## individual Pt adatom at the Ti(0001) B-step with triangular microfacets
GGA-PBEsol results
distance to the nearest Ti atom (at the step's foot): 2.51 Å
magnitude of its Hirshfeld spin moment (at the step's foot): 0.00 μB